DFT results

AlNY$_{3}$ (space group Pm-3m, no. 221), +1.6% equibiaxial strain in (111), other strain components zero / hybrid DFT (HSE06) / density of states within about 0.2 eV of the Fermi level 0.367 states/eV per atom / energy relative to the unstrained cell 7.847 meV/atom / mean in-plane stress, positive in tension 3.506 GPa
2H-S$_{2}$Ta / r2SCAN+D3(BJ) / density of states within about 0.2 eV of the Fermi level 0.760 states/eV per atom
Ge$_{5}$Pb$_{3}$ (space group Amm2, no. 38) / HSEsol+SOC / density of states within about 0.2 eV of the Fermi level 0.080 states/eV per atom
AlCo$_{2}$Si$_{2}$ (space group P-3m1, no. 164) / r2SCAN+rVV10 / density of states within about 0.2 eV of the Fermi level 0.284 states/eV per atom
PbSeTe$_{4}$Zn$_{4}$ (space group I4/mmm, no. 139) / hybrid DFT (HSE06) / density of states within about 0.2 eV of the Fermi level 0.311 states/eV per atom
NiTa$_{5}$ (space group C2/m, no. 12) / hybrid DFT (HSE06) / density of states within about 0.2 eV of the Fermi level 0.590 states/eV per atom
Zr2SSeTe2 (space group P3m1) / rVV10 / density of states within about 0.2 eV of the Fermi level 0.239 states/eV per atom / shear modulus (Hill average) 18.87 GPa / Young's modulus (Hill average) 47.18 GPa / elastic constant C11 83.23 GPa / elastic constant C12 19.75 GPa / elastic constant C13 13.25 GPa
GaSnSb (space group P-3m1) / DFT-PBEsol / density of states within about 0.2 eV of the Fermi level 0.051 states/eV per atom